Calculated properties

Crystal  Space group  Case  Method  Average DOS within approximately ±0.4 eV of the Fermi level [states/eV per atom]
GeNb$_{2}$SiSb$_{2}$  P$\bar{4}$m2  neutral interstitial germanium (Ge$_{i}$), periodic cell with 24 atoms  PBEsol  0.409